Computed values

r²SCAN run on 4H-silicon carbide, C_{Si}–Hᵢ pair, 4H polytype, charge 0, Cs symmetry, local vibrational mode: the 5th highest of 5, mostly of atoms other than the defect's H and C, in a phonon gap (remark: its lab check passed, but had no case like this) finished: H→D isotope shift of the defect's harmonic vibrational frequency = -12.0 cm-1, harmonic isotopic frequency ratio ω_H/ωD (D substituted for the H atom of the defect) = 1.018, harmonic isotope shift ν(¹³C) − ν(¹²C) for substitution of the defect C atom = -0.7 cm-1, Δν_harm (¹²C→¹³C, one C at 1.10 Å from defect H) = -12.3 cm-1
r²SCAN run on baddeleyite-type hafnium oxide, Sc_{Hf}–Hᵢ pair, charge 0, C1 symmetry, local vibrational mode: the 2nd highest of 3, a bend or wag of H across its bond to O finished: change in harmonic vibrational frequency on ¹⁸O labelling of one ¹⁶O lying 0.98 Å from the H of the defect = -2.4 cm-1
r²SCAN run on diamond cubic Si (Fd-3m), interstitial C next to interstitial H, charge +1, Cs symmetry, local vibrational mode: the highest of 7, mainly a stretch of C-H finished: H→D isotope shift of the defect's harmonic vibrational frequency = -788.2 cm-1, harmonic isotopic frequency ratio ω_H/ωD (D substituted for the H atom of the defect) = 1.364, harmonic isotope shift ν(¹³C) − ν(¹²C) for substitution of the defect C atom = -8.4 cm-1